Relaxed structures from a DFT study of Mg on Hf's site next to Mg on Hf's site in HfO2 (Pca21)

They can include metastable forms and reference structures, such as a clean host or a free molecule. Learned potentials proposed many of the starting structures, and made any amorphous part.

A periodic cell (Hf46Mg2O96, charge -2), relaxed in HSE06:
144
Lattice="-5.245 -10.0681 5.0615 -5.245 5.0341 -10.1229 5.245 -5.0341 -10.1229" pbc="T T T"
Hf -0.191 -1.193 -17.7
O -1.431 0.186 -16.464
O -1.421 -4.863 -16.442
O -0.715 -2.181 -15.891
Hf -2.462 -6.207 -15.161
Hf 0.18 -3.857 -15.176
Hf -2.462 -1.139 -15.13
O -1.139 0.098 -13.972
O -3.84 -5.229 -13.889
O -1.218 -4.843 -13.912
O -3.88 -0.175 -13.919
O -2.833 2.644 -13.509
O -4.55 -7.903 -13.366
O -1.916 -7.214 -13.363
O -4.545 -2.871 -13.355
O 0.715 -2.867 -13.383
O -1.94 -2.184 -13.343
Hf -2.809 -8.906 -12.658
Hf 2.491 -3.881 -12.668
Hf -0.174 -1.174 -12.656
Hf -5.433 -6.229 -12.634
Hf -0.167 -6.197 -12.648
Hf -2.808 -3.858 -12.624
Mg -2.824 0.987 -12.439
O -4.037 -10.269 -11.394
O -1.416 -9.863 -11.385
O 1.222 -5.221 -11.402
O -1.42 -4.865 -11.39
O 3.835 -4.811 -11.358
O -1.364 0.147 -11.383
O -4.06 -5.244 -11.35
O -4.045 -0.249 -11.338
O 1.919 -2.853 -10.851
O -0.727 -2.209 -10.861
O -3.34 -7.894 -10.843
O -6.019 -7.232 -10.832
O -0.701 -7.199 -10.825
O -3.347 -2.9 -10.806
O -5.952 -2.204 -10.835
O -3.333 2.126 -10.675
Hf -2.445 -11.239 -10.113
Hf -5.107 -8.915 -10.136
Hf 0.182 -8.895 -10.123
Hf -2.452 -6.216 -10.12
Hf 2.835 -6.214 -10.138
Hf -5.098 -3.885 -10.08
Hf 0.181 -3.865 -10.143
Hf -2.459 -1.162 -10.15
Hf -5.056 1.187 -10.092
O -3.806 -10.218 -8.865
O -1.202 -9.864 -8.855
O 1.407 -5.24 -8.871
O -1.189 -4.847 -8.857
O 4.038 -4.847 -8.854
O -1.22 0.192 -8.866
O -3.765 -5.201 -8.814
O -6.399 -5.139 -8.846
O -3.831 -0.229 -8.818
O -6.463 0.166 -8.834
O 0.706 -2.855 -8.377
O -7.12 -2.247 -8.358
O -1.929 -12.2 -8.284
O -4.655 -7.877 -8.327
O 0.694 -7.906 -8.297
O -1.941 -7.203 -8.309
O 3.299 -7.194 -8.275
O -4.562 -2.909 -8.264
O -1.918 -2.165 -8.34
O -4.573 2.128 -8.22
Hf -0.171 -11.228 -7.579
Hf -2.797 -8.895 -7.594
Hf 2.455 -8.886 -7.568
Hf -0.164 -6.21 -7.602
Hf -8.043 -3.884 -7.566
Hf 2.449 -3.874 -7.634
Hf -2.745 -3.812 -7.565
Hf -5.403 -1.171 -7.574
Hf -0.175 -1.183 -7.615
Hf -2.793 1.169 -7.58
Hf -5.249 -6.151 -7.483
O -9.233 -5.226 -6.355
O -4.018 -10.248 -6.344
O 1.206 -10.245 -6.304
O -1.425 -9.851 -6.322
O -3.973 -5.183 -6.28
O 1.214 -5.224 -6.343
O -6.592 -4.824 -6.336
O -1.385 -4.85 -6.319
O -4.034 -0.178 -6.312
O -1.393 0.178 -6.341
O -6 -7.221 -5.863
O 1.856 -2.841 -5.931
O -0.695 -12.224 -5.768
O 1.917 -7.893 -5.75
O -3.375 -7.835 -5.839
O -0.707 -7.21 -5.785
O -8.578 -2.851 -5.772
O -3.328 -2.835 -5.769
O -5.955 -2.157 -5.755
O -0.716 -2.208 -5.848
O -3.309 2.167 -5.754
Hf 0.17 -13.97 -5.103
Hf -2.448 -11.249 -5.067
Hf -5.11 -8.912 -5.102
Hf -7.734 -6.23 -5.087
Hf 0.225 -3.872 -5.074
Hf 0.174 -8.883 -5.038
Hf -2.422 -6.202 -5.036
Hf -5.065 -3.822 -5.023
Hf -2.376 -1.172 -5
O -3.842 -10.236 -3.829
O -1.211 -9.887 -3.79
O -9.096 -5.235 -3.803
O -3.809 -5.2 -3.783
O -6.455 -4.848 -3.795
O -1.178 -4.82 -3.785
O -3.844 -0.214 -3.787
O -1.252 0.259 -3.812
O 0.954 -2.567 -3.404
O -1.925 -12.233 -3.26
O -4.547 -7.869 -3.31
O -1.898 -7.205 -3.274
O -1.83 -2.221 -3.284
O -7.169 -7.194 -3.225
O -4.533 -2.853 -3.229
Hf -2.809 -8.868 -2.547
Hf -5.413 -6.207 -2.519
Hf -0.134 -6.184 -2.519
Hf -2.754 -3.826 -2.521
Mg -0.231 -1.159 -2.379
O -4.049 -10.248 -1.313
O -1.43 -9.854 -1.262
O -4.038 -5.21 -1.257
O -1.408 -4.866 -1.264
O -3.357 -7.848 -0.796
O -5.947 -7.181 -0.706
O -3.335 -2.853 -0.723
O -0.727 -2.202 -0.619
Hf -2.562 -11.224 -0.082
Hf -5.088 -8.894 0.042
Hf -2.445 -6.221 0.001
O -3.706 -10.036 1.128
O -3.819 -5.216 1.278
O -4.54 -7.845 1.83

A periodic cell (Hf46Mg2O96, charge -2), relaxed in DD-r2SCAN (21.2% exact exchange):
144
Lattice="-5.2256 -10.0338 5.043 -5.2256 5.0169 -10.086 5.2256 -5.0169 -10.086" pbc="T T T"
Hf -0.19 -1.189 -17.638
O -1.409 -4.843 -16.383
O -1.419 0.188 -16.406
O -0.708 -2.169 -15.823
Hf -2.455 -6.187 -15.107
Hf 0.177 -3.849 -15.122
Hf -2.455 -1.137 -15.077
O -1.224 -4.824 -13.862
O -3.872 -0.182 -13.871
O -1.147 0.104 -13.92
O -3.836 -5.22 -13.841
O -2.804 2.641 -13.446
O -4.54 -7.885 -13.307
O -1.916 -7.185 -13.302
O -4.536 -2.871 -13.297
O 0.704 -2.867 -13.323
O -1.94 -2.173 -13.285
Hf -2.799 -8.88 -12.612
Hf -5.414 -6.208 -12.589
Hf -0.167 -6.177 -12.603
Hf 2.479 -3.871 -12.622
Hf -2.799 -3.85 -12.58
Hf -0.175 -1.169 -12.612
Mg -2.812 0.978 -12.401
O -4.017 -10.242 -11.353
O 1.223 -5.211 -11.362
O -1.405 -9.825 -11.345
O -4.04 -5.233 -11.311
O -1.41 -4.845 -11.349
O 3.828 -4.794 -11.323
O -4.024 -0.254 -11.302
O -1.355 0.15 -11.344
O -3.324 -7.877 -10.792
O -5.991 -7.202 -10.781
O -0.694 -7.17 -10.774
O -3.331 -2.898 -10.756
O 1.916 -2.854 -10.798
O -5.926 -2.191 -10.786
O -0.719 -2.195 -10.81
O -3.311 2.105 -10.623
Hf -2.439 -11.201 -10.078
Hf -5.092 -8.888 -10.099
Hf 0.179 -8.868 -10.087
Hf -2.446 -6.195 -10.083
Hf 2.823 -6.191 -10.105
Hf 0.177 -3.856 -10.106
Hf -2.452 -1.158 -10.114
Hf -5.04 1.177 -10.058
Hf -5.081 -3.875 -10.044
O -3.803 -10.191 -8.833
O -1.208 -9.827 -8.824
O -3.763 -5.192 -8.785
O 1.393 -5.23 -8.84
O -6.389 -5.11 -8.81
O -1.195 -4.828 -8.826
O 4.014 -4.826 -8.825
O -3.827 -0.237 -8.79
O -6.448 0.169 -8.803
O -1.225 0.195 -8.836
O -4.644 -7.86 -8.284
O 0.684 -7.889 -8.256
O -1.941 -7.173 -8.268
O 0.695 -2.856 -8.335
O -7.101 -2.235 -8.317
O -1.919 -2.153 -8.298
O -1.93 -12.153 -8.242
O 3.279 -7.164 -8.236
O -4.552 -2.909 -8.222
O -4.564 2.111 -8.179
Hf -0.171 -11.191 -7.553
Hf -2.788 -8.869 -7.568
Hf -0.165 -6.19 -7.575
Hf 2.438 -3.865 -7.608
Hf -0.175 -1.178 -7.589
Hf -2.784 1.16 -7.555
Hf 2.446 -8.86 -7.542
Hf -5.238 -6.132 -7.458
Hf -8.014 -3.88 -7.543
Hf -2.737 -3.805 -7.539
Hf -5.384 -1.169 -7.547
O -3.998 -10.222 -6.322
O 1.208 -10.219 -6.284
O -1.413 -9.814 -6.3
O -9.194 -5.219 -6.332
O -3.956 -5.175 -6.261
O 1.215 -5.214 -6.321
O -6.564 -4.805 -6.312
O -1.374 -4.83 -6.297
O -4.011 -0.188 -6.29
O -1.382 0.181 -6.32
O 1.855 -2.841 -5.898
O -3.356 -7.819 -5.805
O -5.971 -7.19 -5.827
O -0.7 -7.181 -5.753
O -0.706 -2.194 -5.815
O -0.688 -12.178 -5.736
O 1.914 -7.876 -5.72
O -8.54 -2.853 -5.741
O -3.309 -2.837 -5.736
O -5.927 -2.145 -5.722
O -3.293 2.15 -5.723
Hf 0.168 -13.926 -5.086
Hf -2.441 -11.211 -5.05
Hf -5.092 -8.886 -5.084
Hf -7.708 -6.211 -5.067
Hf 0.224 -3.862 -5.055
Hf 0.172 -8.859 -5.022
Hf -2.415 -6.181 -5.018
Hf -5.048 -3.815 -5.006
Hf -2.37 -1.168 -4.984
O -3.838 -10.209 -3.816
O -1.216 -9.849 -3.777
O -9.072 -5.226 -3.79
O -3.803 -5.19 -3.771
O -6.44 -4.829 -3.782
O -1.18 -4.799 -3.772
O -3.839 -0.222 -3.775
O -1.257 0.263 -3.802
O 0.962 -2.573 -3.368
O -4.537 -7.851 -3.287
O -1.899 -7.174 -3.251
O -1.824 -2.206 -3.26
O -1.927 -12.186 -3.237
O -7.15 -7.164 -3.198
O -4.522 -2.853 -3.206
Hf -2.8 -8.842 -2.539
Hf -5.393 -6.185 -2.51
Hf -0.135 -6.165 -2.51
Hf -2.743 -3.815 -2.513
Mg -0.224 -1.154 -2.375
O -4.029 -10.219 -1.311
O -1.42 -9.818 -1.256
O -4.016 -5.199 -1.254
O -1.397 -4.845 -1.259
O -3.341 -7.831 -0.782
O -5.921 -7.151 -0.691
O -3.317 -2.852 -0.709
O -0.715 -2.188 -0.607
Hf -2.553 -11.188 -0.08
Hf -5.072 -8.867 0.038
Hf -2.439 -6.2 0
O -3.709 -10.019 1.128
O -3.815 -5.207 1.271
O -4.529 -7.829 1.834

A periodic cell (Hf46Mg2O96, charge -2), relaxed in r2SCAN:
144
Lattice="-5.2462 -10.0603 5.0588 -5.2462 5.0301 -10.1176 5.2462 -5.0301 -10.1176" pbc="T T T"
Hf -0.191 -1.192 -17.694
O -1.43 0.189 -16.455
O -1.419 -4.855 -16.433
O -3.323 -2.866 -15.854
O -0.709 -2.176 -15.873
Hf -2.464 -6.203 -15.156
Hf 0.178 -3.859 -15.171
Hf -2.465 -1.14 -15.127
O -1.149 0.105 -13.961
O -3.846 -5.236 -13.881
O -1.223 -4.835 -13.904
O -3.882 -0.186 -13.915
O -2.798 2.654 -13.488
O 0.705 -2.874 -13.365
O -4.559 -7.904 -13.348
O -1.925 -7.206 -13.343
O -4.556 -2.878 -13.338
O -1.949 -2.179 -13.325
Hf -2.811 -8.903 -12.653
Hf 2.488 -3.882 -12.665
Hf -0.176 -1.173 -12.654
Hf -5.436 -6.224 -12.63
Hf -0.168 -6.193 -12.645
Hf -2.811 -3.86 -12.621
Mg -2.827 0.981 -12.445
O -4.038 -10.27 -11.386
O -1.415 -9.849 -11.378
O 1.225 -5.226 -11.396
O -1.42 -4.856 -11.383
O 3.839 -4.805 -11.357
O -1.365 0.152 -11.378
O -4.061 -5.248 -11.344
O -4.043 -0.254 -11.336
O -3.336 -7.897 -10.825
O -6.014 -7.221 -10.815
O -0.695 -7.19 -10.807
O -3.342 -2.905 -10.79
O 1.925 -2.861 -10.832
O -5.947 -2.196 -10.818
O -0.721 -2.202 -10.843
O -3.325 2.115 -10.657
Hf -2.449 -11.23 -10.111
Hf -5.114 -8.91 -10.132
Hf 0.18 -8.892 -10.121
Hf -2.456 -6.212 -10.117
Hf 2.835 -6.208 -10.138
Hf -5.102 -3.884 -10.077
Hf 0.178 -3.867 -10.141
Hf -2.461 -1.162 -10.148
Hf -5.059 1.181 -10.09
O -3.815 -10.22 -8.859
O 1.402 -5.247 -8.867
O -1.195 -4.838 -8.852
O 4.035 -4.837 -8.851
O -1.226 0.197 -8.862
O -1.208 -9.851 -8.85
O -3.773 -5.207 -8.81
O -6.412 -5.122 -8.837
O -3.838 -0.239 -8.815
O -6.469 0.173 -8.829
O 0.696 -2.863 -8.36
O -1.94 -12.186 -8.268
O -4.666 -7.88 -8.309
O 0.686 -7.909 -8.282
O -1.95 -7.194 -8.294
O 3.291 -7.184 -8.261
O -7.132 -2.24 -8.342
O -1.928 -2.159 -8.323
O -4.573 -2.916 -8.248
O -4.582 2.118 -8.205
Hf -0.173 -11.22 -7.578
Hf -2.799 -8.893 -7.593
Hf 2.455 -8.884 -7.568
Hf -0.167 -6.207 -7.602
Hf -8.045 -3.889 -7.568
Hf 2.448 -3.876 -7.635
Hf -2.749 -3.815 -7.565
Hf -5.406 -1.171 -7.573
Hf -0.177 -1.182 -7.616
Hf -2.796 1.164 -7.581
Hf -5.26 -6.148 -7.483
O -9.235 -5.233 -6.351
O -4.018 -10.251 -6.34
O 1.208 -10.248 -6.301
O -1.423 -9.838 -6.318
O -3.976 -5.191 -6.278
O 1.215 -5.231 -6.342
O -6.594 -4.815 -6.33
O -1.385 -4.842 -6.315
O -4.031 -0.19 -6.308
O -1.393 0.183 -6.338
O 1.866 -2.851 -5.916
O -0.689 -12.211 -5.754
O -3.367 -7.841 -5.821
O -5.993 -7.21 -5.844
O -0.7 -7.201 -5.771
O -8.572 -2.859 -5.757
O -3.32 -2.844 -5.754
O -0.706 -2.2 -5.832
O -5.949 -2.152 -5.74
O -3.304 2.156 -5.74
Hf 0.17 -13.962 -5.104
Hf -2.449 -11.241 -5.068
Hf -5.112 -8.911 -5.103
Hf -7.737 -6.225 -5.085
Hf 0.226 -3.875 -5.076
Hf 0.173 -8.882 -5.039
Hf -2.424 -6.2 -5.036
Hf -5.067 -3.824 -5.024
Hf -2.378 -1.172 -5.003
O -3.848 -10.238 -3.826
O -1.216 -9.874 -3.786
O -9.103 -5.24 -3.8
O -3.812 -5.205 -3.781
O -6.46 -4.84 -3.792
O -1.179 -4.809 -3.781
O -3.849 -0.225 -3.785
O -1.256 0.264 -3.81
O 0.958 -2.583 -3.378
O -4.557 -7.872 -3.296
O -1.908 -7.194 -3.26
O -1.83 -2.213 -3.271
O -1.936 -12.219 -3.247
O -7.18 -7.183 -3.207
O -4.54 -2.859 -3.216
Hf -2.812 -8.865 -2.549
Hf -5.415 -6.202 -2.52
Hf -0.136 -6.18 -2.521
Hf -2.754 -3.825 -2.523
Mg -0.226 -1.153 -2.386
O -4.05 -10.248 -1.313
O -1.431 -9.84 -1.258
O -4.037 -5.214 -1.256
O -1.407 -4.856 -1.262
O -3.352 -7.851 -0.785
O -5.942 -7.17 -0.692
O -3.328 -2.859 -0.712
O -0.718 -2.195 -0.609
Hf -2.564 -11.217 -0.083
Hf -5.093 -8.892 0.036
Hf -2.448 -6.216 -0.003
O -3.722 -10.045 1.133
O -3.825 -5.222 1.277
O -4.55 -7.849 1.841

A periodic cell (Hf102Mg2O208, charge -2), relaxed in r2SCAN:
312
Lattice="-5.2462 -15.0904 0 0 5.0301 -15.1764 15.7386 0 5.0588" pbc="T T T"
O -3.865 -10.274 -13.916
O -1.223 -4.834 -13.916
O 1.406 -0.219 -13.882
O -1.237 0.195 -13.91
O -1.929 -7.196 -13.351
O 0.689 -2.879 -13.353
O -1.931 -2.163 -13.359
O 0.693 -7.898 -13.34
O 0.658 2.123 -13.257
O 3.31 2.883 -13.333
Hf -2.809 -8.899 -12.662
Hf -0.178 -6.198 -12.651
Hf -2.797 -3.851 -12.652
Hf 2.453 -3.858 -12.659
Hf -0.169 -1.165 -12.659
Hf 2.445 1.178 -12.653
Hf 5.063 3.858 -12.655
Hf 2.456 -8.893 -12.642
Hf 5.066 -1.172 -12.649
O -4.029 -10.259 -11.382
O 1.217 -10.259 -11.38
O -1.406 -9.858 -11.383
O 3.841 -9.867 -11.38
O 1.219 -5.232 -11.397
O 6.463 -5.219 -11.381
O -1.414 -4.84 -11.392
O 3.843 -4.835 -11.394
O 1.217 -0.205 -11.375
O 6.46 -0.193 -11.38
O 3.839 0.199 -11.378
O 9.083 0.204 -11.385
O 11.717 4.839 -11.383
O -3.321 -7.901 -10.828
O 1.925 -7.903 -10.826
O 7.167 -7.888 -10.812
O -0.694 -7.188 -10.819
O 4.549 -7.198 -10.833
O 1.931 -2.874 -10.84
O 7.17 -2.859 -10.818
O -0.705 -2.167 -10.846
O 4.55 -2.162 -10.829
O 9.792 -2.152 -10.819
O 1.94 2.155 -10.804
O 7.167 2.163 -10.828
O 12.406 2.169 -10.83
O 4.555 2.871 -10.822
O 9.792 2.871 -10.815
Hf 10.659 -8.931 -10.159
Hf -2.452 -11.229 -10.121
Hf 0.168 -8.891 -10.119
Hf 5.431 -8.891 -10.119
Hf -2.458 -6.204 -10.121
Hf 2.797 -6.206 -10.136
Hf 8.043 -6.208 -10.112
Hf 0.164 -3.861 -10.143
Hf 5.416 -3.857 -10.121
Hf 10.655 -3.852 -10.114
Hf 2.787 -1.17 -10.125
Hf 8.036 -1.163 -10.114
Hf 13.293 -1.162 -10.13
Hf 0.174 1.173 -10.128
Hf 5.409 1.171 -10.112
Hf 10.668 1.173 -10.122
Hf 8.037 3.859 -10.114
Hf 13.322 3.856 -10.122
O 4.027 -9.867 -8.854
O 1.395 -5.244 -8.877
O 6.65 -5.219 -8.853
O -1.218 -4.836 -8.862
O 4.029 -4.844 -8.873
O 1.408 -0.187 -8.863
O 11.888 -0.2 -8.854
O 9.266 0.199 -8.852
O -3.835 -10.251 -8.85
O 1.406 -10.254 -8.847
O 6.643 -10.258 -8.849
O -1.216 -9.861 -8.85
O 9.269 -9.851 -8.832
O 11.893 -5.222 -8.849
O 9.276 -4.832 -8.841
O 6.647 -0.197 -8.838
O 4.03 0.19 -8.846
O 0.693 -2.865 -8.369
O 0.694 -7.904 -8.292
O 5.942 -7.899 -8.292
O 11.187 -7.904 -8.295
O -1.929 -7.195 -8.301
O 3.316 -7.198 -8.315
O 8.555 -7.185 -8.276
O 5.934 -2.866 -8.285
O 11.182 -2.865 -8.29
O 3.322 -2.166 -8.318
O 8.561 -2.163 -8.292
O 0.689 2.173 -8.313
O 5.944 2.165 -8.295
O 11.178 2.154 -8.29
O 3.33 2.873 -8.306
O 8.557 2.866 -8.284
O 13.779 2.893 -8.237
Hf -0.17 -11.233 -7.582
Hf 5.079 -11.229 -7.594
Hf -2.794 -8.888 -7.582
Hf 2.453 -8.878 -7.578
Hf 7.699 -8.897 -7.589
Hf -0.178 -6.206 -7.602
Hf 5.064 -6.21 -7.588
Hf 10.32 -6.216 -7.59
Hf 2.443 -3.868 -7.635
Hf 7.693 -3.861 -7.583
Hf -0.176 -1.188 -7.609
Hf 5.054 -1.181 -7.567
Hf 10.317 -1.166 -7.593
Hf 2.439 1.194 -7.599
Hf 7.687 1.174 -7.575
Hf 12.943 1.172 -7.592
Hf 15.554 3.853 -7.582
O 3.819 -4.839 -6.35
O 1.196 -0.187 -6.362
O 1.217 -10.257 -6.318
O 6.46 -10.257 -6.318
O -4.036 -10.229 -6.323
O -1.41 -9.877 -6.32
O 3.839 -9.875 -6.328
O 9.085 -9.859 -6.307
O 1.215 -5.228 -6.349
O 6.456 -5.235 -6.325
O 11.706 -5.229 -6.322
O -1.398 -4.843 -6.329
O 9.081 -4.832 -6.316
O 6.441 -0.204 -6.295
O 11.706 -0.196 -6.325
O 3.823 0.224 -6.313
O 9.079 0.192 -6.32
O 14.334 0.2 -6.328
O 1.864 -2.846 -5.924
O -3.346 -12.879 -5.83
O -0.687 -12.24 -5.764
O -3.319 -7.88 -5.767
O 1.928 -7.896 -5.753
O 7.175 -7.898 -5.76
O -0.697 -7.202 -5.776
O 4.536 -7.208 -5.788
O 9.799 -7.191 -5.756
O 7.159 -2.862 -5.762
O 12.414 -2.867 -5.772
O -0.704 -2.199 -5.826
O 4.481 -2.186 -5.757
O 9.795 -2.164 -5.764
O 12.421 2.157 -5.752
O 9.79 2.858 -5.768
O 7.153 2.146 -5.744
O 15.043 2.881 -5.736
Hf -2.456 -11.246 -5.059
Hf 2.793 -11.235 -5.07
Hf 5.413 -8.877 -5.059
Hf 10.663 -8.892 -5.055
Hf -2.439 -6.195 -5.051
Hf 8.038 -6.2 -5.056
Hf 0.224 -3.877 -5.08
Hf 5.379 -3.875 -5.073
Hf 10.665 -3.861 -5.06
Hf 2.679 -1.157 -5.136
Hf 8.045 -1.18 -5.058
Hf 13.288 -1.169 -5.071
Hf 10.67 1.173 -5.055
Hf 8.042 -11.236 -5.048
Hf 0.176 -8.884 -5.05
Hf 2.782 -6.166 -5.016
Hf 5.393 1.141 -5.022
Hf 0.154 1.165 -5.017
O 1.52 0.012 -3.918
O 1.405 -10.28 -3.792
O 6.654 -10.256 -3.787
O -3.824 -10.238 -3.792
O -1.212 -9.878 -3.789
O 4.03 -9.871 -3.8
O 9.278 -9.864 -3.78
O 1.363 -5.22 -3.806
O 6.683 -5.196 -3.794
O 11.905 -5.219 -3.79
O 4.096 -4.921 -3.848
O -1.185 -4.809 -3.795
O 9.288 -4.834 -3.791
O 6.716 -0.178 -3.763
O 11.908 -0.199 -3.794
O 4.082 -0.083 -3.78
O 9.302 0.191 -3.784
O 14.523 0.193 -3.804
O 0.962 -2.586 -3.379
O 2.452 -2.38 -3.373
O -1.886 -12.291 -3.288
O 13.807 -2.17 -3.268
O 0.683 -12.969 -3.201
O -4.547 -12.874 -3.218
O 3.325 -12.216 -3.245
O 8.561 -12.221 -3.218
O 0.695 -7.917 -3.225
O 5.95 -7.893 -3.245
O 11.192 -7.891 -3.237
O -1.914 -7.188 -3.248
O 3.313 -7.211 -3.224
O 8.57 -7.189 -3.23
O 5.829 -2.855 -3.245
O 11.185 -2.866 -3.236
O 8.549 -2.165 -3.234
O 11.192 2.162 -3.235
Hf -2.805 -13.947 -2.511
Hf -0.172 -11.24 -2.531
Hf 5.089 -11.227 -2.53
Hf 10.321 -11.237 -2.512
Hf -2.785 -8.873 -2.527
Hf 2.451 -8.897 -2.525
Hf 7.699 -8.884 -2.527
Hf -0.136 -6.176 -2.537
Hf 5.065 -6.189 -2.528
Hf 10.328 -6.196 -2.528
Hf 7.696 -3.86 -2.53
Hf 12.951 -3.847 -2.519
Hf 10.339 -1.169 -2.518
Hf 7.744 1.198 -2.516
Hf 12.953 1.159 -2.518
Mg -0.224 -1.153 -2.382
Hf 5.225 -1.124 -2.427
Mg 2.419 -4.054 -2.33
O 1.214 -10.268 -1.268
O 6.465 -10.253 -1.261
O -1.414 -9.88 -1.273
O 3.845 -9.879 -1.27
O 9.084 -9.849 -1.254
O 6.481 -5.224 -1.267
O 11.711 -5.22 -1.262
O 3.884 -4.875 -1.252
O -1.397 -4.84 -1.276
O 9.081 -4.818 -1.269
O 1.256 -0.199 -1.292
O 11.711 -0.186 -1.265
O 3.895 0.213 -1.277
O 9.096 0.188 -1.253
O 14.344 0.181 -1.277
O 1.206 -5.29 -1.224
O 6.513 -0.165 -1.229
O 4.506 -2.176 -0.772
O -3.329 -12.917 -0.702
O 1.928 -12.918 -0.696
O 7.179 -12.922 -0.703
O -0.701 -12.212 -0.696
O 4.549 -12.238 -0.717
O 9.793 -12.201 -0.691
O 1.935 -7.925 -0.691
O 7.176 -7.892 -0.703
O -0.713 -7.214 -0.71
O 4.543 -7.22 -0.704
O 9.799 -7.178 -0.702
O 12.414 -2.854 -0.711
O 7.126 -2.825 -0.749
O 9.787 -2.169 -0.703
O -0.721 -2.18 -0.59
O 1.921 -2.912 -0.547
Hf 0.159 -13.894 0.023
Hf 5.438 -13.924 0.008
Hf -2.468 -11.23 0.004
Hf 2.8 -11.229 0.002
Hf 8.047 -11.23 0.013
Hf 0.169 -8.887 -0.006
Hf 5.418 -8.886 0.003
Hf 10.666 -8.878 0.006
Hf 2.787 -6.191 -0.015
Hf 8.043 -6.196 0.001
Hf 5.379 -3.881 -0.032
Hf 10.686 -3.85 0.006
Hf 0.19 -3.844 0.013
Hf 2.747 -1.191 -0.037
Hf 8.061 -1.18 0.022
Hf 13.367 -1.183 0.058
O -1.231 -14.891 1.259
O 1.404 -10.266 1.26
O 6.655 -10.248 1.271
O 4.035 -9.873 1.26
O 9.279 -9.844 1.274
O 6.642 -5.219 1.256
O 11.918 -5.209 1.267
O 4.021 -4.83 1.272
O 9.278 -4.828 1.262
O 6.651 -0.193 1.27
O 11.895 -0.219 1.272
O 9.28 0.193 1.272
O 14.481 0.263 1.252
O 5.955 -12.932 1.818
O 3.323 -12.228 1.825
O 5.947 -7.893 1.826
O 11.194 -7.881 1.825
O 3.325 -7.197 1.826
O 8.565 -7.181 1.829
O 5.937 -2.858 1.799
O 11.203 -2.859 1.825
O 8.572 -2.169 1.825
O 13.913 -2.212 1.789
O 8.552 -12.188 1.852
Hf 7.743 -13.945 2.523
Hf 5.09 -11.242 2.528
Hf 10.317 -11.221 2.546
Hf 7.701 -8.881 2.534
Hf 10.33 -6.186 2.533
Hf 7.683 -3.857 2.526
Hf 12.986 -3.821 2.526
Hf 10.339 -1.166 2.538
O 11.708 -10.242 3.8
O 9.081 -9.846 3.81
O 11.71 -5.227 3.798
O 14.329 0.226 3.83
O 9.801 -12.21 4.374
O 12.411 -7.893 4.354
